First-principles data

We ran HISS on C on O's site with added H near the interface of amorphous Al2O3 on amorphous In3GaZn2O8 (0.3 Å into the amorphous Al2O3 from interface 1) (remark: one site in one model; a metastable level in HSE06; includes a wider rearrangement of the stack; its depth differs with its charge; the same calculation in HSE06 missed its lab check) and found that its defect level (+4/+3) above EV of a-In3GaZn2O8 is 2.04 eV.